Q: What does DD-r2SCAN give for a complex of an Y dopant on a Zr site and the H interstitial in hafnium zirconate [Pc] (net spin 0 μB at charge 0 and 1 μB at charge -1) (remark: one charge is never the lowest (negative U); the host also self-traps holes; such values missed their lab check)?
A: The vertical emission energy if radiative (hole capture at charge -1) is 4.55 eV.

Task: estimate the HISS result for Sb on Zr's site in monoclinic ZrO2 [P21/c] (net spin 1 μB at charge 0 and 0 μB at charge -1) (remark: one charge is never the lowest (negative U); the host also self-traps holes; such values missed their lab check).
Answer: vertical emission energy if radiative (hole capture at charge -1) 2.10 eV and vertical photoionization energy (hole release from charge 0) 4.71 eV

Task: estimate the HISS result for S on O's site next to a vacancy of O in beta-Ga2O3 [C2/m] (on the O site with 3 Ga neighbours at a mean 1.91 Å and the O site with 3 Ga neighbours at a mean 1.91 Å, net spin 0 μB at charge +2 and 1 μB at charge +1, in a metastable form at charge +2) (remark: one charge is never the lowest (negative U); the host also self-traps holes; such values missed their lab check).
Answer: vertical emission energy if radiative (hole capture at charge +1) 2.42 eV